Computed values

* C18H18ClNO [P-1]: r²SCAN+rVV10 average Bader charge of C 0.08 e, average Bader charge of H 0.08 e, average Bader charge of O -1.23 e, average Bader charge of N -1.35 e, average Bader charge of Cl -0.26 e
* Ga4Zn7Sc3 [C2/m]: DFT (r2SCAN) average Bader charge of Sc 1.52 e, average Bader charge of Zn -0.30 e, average Bader charge of Ga -0.61 e
* C20H10O18Sm2 [P-1]: r²SCAN+rVV10 average Bader charge of Sm 2.35 e, average Bader charge of H 0.43 e, average Bader charge of C 0.69 e, average Bader charge of O -1.27 e
* RuPt2 [I4/mmm]: DFT (r2SCAN) average Bader charge of Ru 0.42 e, average Bader charge of Pt -0.21 e
* VK2Se3 [P-1]: r²SCAN+rVV10 average Bader charge of K 0.82 e, average Bader charge of V 1.37 e, average Bader charge of Se -1.00 e
* Pr10C4Br15 [P-1]: r²SCAN+rVV10 average Bader charge of Pr 1.70 e, average Bader charge of C -1.43 e, average Bader charge of Br -0.75 e
* FeCO7S [P-1]: r²SCAN+U+rVV10 average Bader charge of Fe 2.03 e, average Bader charge of C 2.41 e, average Bader charge of S 4.13 e, average Bader charge of O -1.23 e
* NpBr3Cl [Pmma]: r²SCAN+rVV10 average Bader charge of Np 2.16 e, average Bader charge of Br -0.53 e, average Bader charge of Cl -0.56 e